Compound; Case; Functional; Remark; Heat of reaction ΔH at 298 K [kJ mol⁻¹]
the gas-phase oxidative addition Pt(PF3)3 + HI → PtHI(PF3)3; -; r2SCAN-D4//ωB97X-D3(BJ); "the same calculation in ωB97M-V missed its lab check on transition metals' reaction enthalpies; the path may end in a higher isomer of the product"; -79.6
SnH3(CH3) + AlH3 → SnH4 + AlH2(CH3) (gas-phase ligand exchange); -; r2SCAN-D4//ωB97X-D3(BJ); not checked against measurements; -25.8
gas-phase reaction between IrH(CO)4 and SiF2 yielding the insertion product Ir(SiHF2)(CO)4; -; r2SCAN-D4//ωB97X-D3(BJ); the same calculation in ωB97M-V missed its lab check on transition metals' reaction enthalpies; -193.4
gas-phase abstraction Rh(MeCp)(chd) + H → Rh(cyclo[CH2CHCHCHCHCH])(MeCp) + H2; chd: 1,3-cyclohexadiene; PBE0-D3(BJ)//ωB97X-D3(BJ); the same calculation in ωB97M-V missed its lab check on transition metals' reaction enthalpies; -79.7